Simulation summary

DFT-HSE06 run on Si vacancy (V_Si) near the interface of SiO2 with the polar basal faces of 4H-SiC, 4H-SiC(0001) Si face against SiO2, interface 1, 5.8 Å into the 4H-SiC, 4 C nearest neighbours (remark: one site in one model; this method missed its lab check) finished: isotropic C-13 hyperfine coupling of the atom with the most spin (charge state -1) = 121.7 MHz